| formula | space group | system | theory | remark | result |
|---|---|---|---|---|---|
| SnZnSe<sub>2</sub> (tin zinc selenide) | R3m | - | rev-vdW-DF2 | doubtful | c-axis lattice parameter 24.04 angstrom |
| ordered Na<sub>0.5</sub>Li<sub>0.5</sub>NbO<sub>3</sub> | R3 | +1% biaxial strain in the (11-20) plane | DFT-PBEsol | - | c-axis lattice parameter 13.95 angstrom; mass density 4.489 g/cc; nearest-neighbor distance averaged over all atoms 1.954 angstrom; shortest Nb–neighbor distance in the first coordination shell 1.876 angstrom; maximum first-shell bond length around niobium 2.150 angstrom; out-of-plane strain normal to (11-20) -0.584 % |